Simulation summary

Bi_Mo defect in a free-standing 2H-MoS2 monolayer
functional: HSE
remark: a lower bound, as the guest's own compounds aren't counted; not checked against measurements
defect formation energy in the neutral charge state, Mo-rich limit, elemental solid Bi reference: 6.98 eV
defect formation energy in the neutral charge state, S-rich limit, elemental solid Bi reference: 4.06 eV

in-layer Se_int in 2H-WSe2 (free-standing monolayer, ε_xx = ε_yy = −2%)
functional: HSE
remark: the same atoms are lower as another defect; not checked against measurements
E^f[X^0] with μ_Se fixed at bulk elemental Se: 7.63 eV
E_form of the neutral defect, W-rich: 8.58 eV
E_form of the neutral defect, Se-rich: 7.63 eV

an adatom of W on free-standing monolayer WS2 (2H) under 2% biaxial tension
functional: r²SCAN+rVV10
remark: the same atoms are lower as another defect; not checked against measurements
formation energy of the neutral defect relative to bulk bcc W: 6.02 eV
E_form of the neutral defect, W-rich: 6.02 eV
E_form of the neutral defect, S-rich: 8.53 eV